Computed values

According to r2SCAN on HSE06 geometries, the F_i–Si_C center in 4H-carborundum (4H polytype, charge 0, spin 1/2, on the hexagonal site of C, about Cs symmetry, nucleus: Si with 4 C at 1.88 to 1.89 Å, 4.84 Å from the atom with the most spin) (remark: this charge is never the stable one) has a N↑ − N↓ in the atom's Voronoi cell of 0.017 electrons. At the r2SCAN on HSE06 geometries level, Tc on Hf's site in monoclinic HfO2 in P21/c (charge 0, spin 3/2, about C1 symmetry, nucleus: Tc with 6 O at 1.93 to 2.16 Å, part of the defect and with the most spin) shows a N↑ − N↓ in the atom's Voronoi cell of 2.389 electrons.